First-principles data

tetragonal Zr3HfO8 (space group I-42m, No. 121) was studied in HSE06, where its theoretical band gap equals 5.8 eV.
ErReB4 (space group Pbam) was studied in r²SCAN, where its states at the Fermi level per eV per atom of its element (Er 5d) equals 0.25, its states at the Fermi level per eV per atom of its element (Re 5d) equals 0.88 and its states at the Fermi level per eV per atom of its element (B 2p) equals 0.084.